Simulation summary

Within r2SCAN+rVV10, C₁₂H₁₄AgF₆N₆Sb (space group C2/c) is found to have a m_e* of 6.20 m0.
C20H24N2O6 (space group P-1) was studied in r2SCAN+rVV10, where its C 2p electron count per atom (filled states) equals 2.7, its band center ε_2p − E_VBM of occupied C states equals -5.96 eV, its H 1s electron count per atom (filled states) equals 0.7, its band center ε_1s − E_VBM of occupied H states equals -6.12 eV, its O 2p electron count per atom (filled states) equals 4.1 and its band center ε_2p − E_VBM of occupied O states equals -5.24 eV.
Within DFT (r2SCAN), scheelite-type EuMoO₄ is found to have an elastic constant C11 of 144 GPa, an elastic constant C12 of 70.5 GPa, an elastic constant C13 of 46.4 GPa, an elastic constant C33 of 118 GPa, an elastic constant C44 of 38.3 GPa and an elastic constant C66 of 48.9 GPa.
Pu(HSO₄)₂(SO₄) (space group P1̄) was studied in r2SCAN+U, where its size of the spin moment per plutonium atom with spin-orbit interaction included equals 3.47 μB and its net spin moment with SOC equals 3.85 μB per formula unit.
Within DFT (r2SCAN), La₃Pd₄Au₂ (space group C2/m) is found to have a bare plasma frequency ω_pl of 3.37 eV, a √⟨v_F²⟩ of 4.59 ×10⁵ m/s, a product of electrical resistivity ρ and carrier mean free path λ of 21.2 ×10⁻¹⁶ Ω m², an ω_p,min of 2.85 eV, a largest principal value of ω_p of 3.61 eV and a best-axis ρλ of 17.5 ×10⁻¹⁶ Ω m².
Sc₂RuPt (space group Fm3̄m) was studied in DFT (r2SCAN), where its V/N equals 16.8 Å^3/atom.
RbCuScSe₃ (space group Cmcm) was studied in r2SCAN+rVV10, where its λ_dip (reflectance) equals 650 nm and its reflectivity at the dip wavelength equals 12 %.
Within DFT (r2SCAN), the 151Eu Mössbauer spectrum of EuFe₂P₂ (space group I4/mmm) is found to have an isomeric shift of Eu referred to EuF₃ of -10.1 mm/s, a Eu Mössbauer quadrupole coupling constant e²qQ of -5.55 mm/s, a V_zz(Eu) of -4.42 ×10²¹ V/m² and an asymmetry parameter of the electric field gradient at Eu of 0.29.
Nb₆MoPt (space group I4/mmm) was studied in DFT (r2SCAN), where its shear modulus equals 66.9 GPa, its Young's modulus of elasticity equals 181 GPa, its ν equals 0.35, its mass per unit volume equals 10.2 g/cc, its bulk modulus of elasticity equals 204 GPa and its A^U equals 0.06.
Within DFT (r2SCAN), Y₈CoZn₂ (space group C2/m) is found to have an E_f of -0.13 eV/atom.
Si2H6S (space group Pbcn) was studied in r2SCAN+rVV10, where its m_e* equals 1.10 m0.
Within r2SCAN shifted to the HSE06 gap, marcasite-type OsSb₂ is found to have a n_a(589 nm) of 4.82, a refractive index at 589 nm for light polarized along b of 4.25 and a refractive index n in the crystallographic c direction at λ = 589 nm of 4.29.
Within DFT (r2SCAN), RhIr₂Pt₂ (space group C2/m) is found to have a B_0 of 316 GPa.
ordered Cs₀.₂₅Na₀.₇₅SrCl₃ (space group Im3̄) was studied in r2SCAN+rVV10, where its E_f equals -2.57 eV/atom.
BaZrSe₃ (space group Pnma) was studied in r2SCAN+rVV10, where its average Bader volume of Ba equals 26.0 Å³, its average Bader volume of Zr equals 13.6 Å³ and its average Bader volume of Se equals 32.4 Å³.
Within DFT (r2SCAN), Hf3Mn8Al (space group Cm) is found to have a ρλ product along the least favorable axis of 41.7 ×10⁻¹⁶ Ω m² and a degree of spin polarization of the current of 0.0 %.